DFT results

## orthorhombic MoW5 [Cmmm]
r²SCAN results
resistivity–mean free path product along the worst axis: 9.75 ×10⁻¹⁶ Ω m²

## trigonal ScPdCsCl6 [P312]
r2SCAN+rVV10 results
minimum scandium–chlorine bond distance d_min: 2.49 Å
minimum palladium–chlorine bond distance d_min: 2.52 Å
minimum cesium–chlorine bond distance d_min: 3.42 Å

## Ir2FeGa [Fm-3m]
r²SCAN results
formation energy from the elements: -0.3 eV per atom

## La8CoNiRu2 [P2/m]
r²SCAN results
La 5d electron count per atom (filled states): 2.1
centroid of the occupied La 5d PDOS (EF = 0): -1.70 eV
La 4f electron count per atom (filled states): 0.2
centroid of the occupied La 4f PDOS (EF = 0): -1.69 eV
Co 3d electron count per atom (filled states): 8.0
centroid of the occupied Co 3d PDOS (EF = 0): -1.65 eV

## orthorhombic AgB3O5 [Pna21]
r²SCAN results
n-type DOS effective mass: 0.71 m₀
NC (300 K): 1.5e+19 cm⁻³
energy separation to the next conduction band: 0.93 eV
effective hole mass: 3.7 m₀
hole DOS mass mdh: 3.9 m₀
valence-band effective DOS at 300 K: 1.9e+20 cm⁻³

## triclinic C14H26AuF6N10Ni2O4P [P-1]
r2SCAN+rVV10 shifted to the HSE06 gap results
long-wavelength refractive index: 1.59
ε∞: 2.53
index of refraction n for 589 nm light: 1.61
long-wavelength birefringence: 0.100
Δn at 589 nm: 0.106
constringence: 36

## PdAsSe3 [P21/m]
r2SCAN+rVV10 results
centroid of the occupied Se 4p PDOS (EF = 0): -3.72 eV

## orthorhombic Fe6V5Nb [Cmmm]
r²SCAN results
Nb 4d electron count per atom (filled states): 4.5
centroid of the occupied Nb 4d PDOS (EF = 0): -2.73 eV
V 3d electron count per atom (filled states): 3.9
centroid of the occupied V 3d PDOS (EF = 0): -2.32 eV
Fe 3d electron count per atom (filled states): 6.7
centroid of the occupied Fe 3d PDOS (EF = 0): -2.95 eV

## orthorhombic FeMn3V4 [Pmmm]
r²SCAN results
on-site magnetic moment m_Fe: 2.59 μB

## rhombohedral ZnLaAsSe [R-3m]
r2SCAN+rVV10 results
11 component of the elastic stiffness tensor in Voigt notation: 89.6 GPa
12 component of the elastic stiffness tensor in Voigt notation: 29.6 GPa
13 component of the elastic stiffness tensor in Voigt notation: 22.5 GPa
33 component of the elastic stiffness tensor in Voigt notation: 35.7 GPa
44 component of the elastic stiffness tensor in Voigt notation: 12.1 GPa
14 component of the elastic stiffness tensor in Voigt notation: 0.6 GPa

## Y2TeO6 [P21/c]
r²SCAN results
energy above the convex hull: 67 meV atom⁻¹
cohesive energy per atom: 5.78 eV per atom
calculated density: 5.32 g/cc
formation enthalpy with spin-orbit coupling: -2.714 eV per atom

## tetragonal Ir3NiY2Ge4 [P-4m2]
r²SCAN results
average Bader volume of Y: 15.1 Å3
average Bader volume of Ni: 14.1 Å3
average Bader volume of Ir: 23.2 Å3
average Bader volume of Ge: 15.2 Å3

## orthorhombic AlBi3O6 [Cmc21]
r²SCAN results
electric field gradient Vzz at Al: -2.75 ×10²¹ V/m²
EFG asymmetry parameter η at the Al site: 0.60
Al quadrupolar coupling constant CQ (absolute value): 9.75 MHz
highest nuclear quadrupole resonance frequency of aluminum: 2.76 MHz

## monoclinic Y2CeRb3Te6 [C2/m]
r2SCAN+rVV10 results
minimum yttrium–tellurium bond distance d_min: 3.11 Å
minimum cerium–tellurium bond distance d_min: 3.19 Å
minimum rubidium–tellurium bond distance d_min: 3.58 Å

## monoclinic Zn11IrZr [C2/m]
r²SCAN results
imaginary part of the interband dielectric function at 0.5 eV: 92
imaginary part of the interband dielectric function at 0.75 eV: 67
imaginary part of the interband dielectric function at 1 eV: 46
imaginary part of the interband dielectric function at 1.25 eV: 34
imaginary part of the interband dielectric function at 1.5 eV: 27
imaginary part of the interband dielectric function at 2 eV: 19

## cubic BiSnPd [F-43m]
r2SCAN+rVV10 results
formation energy from the elements: -0.2 eV per atom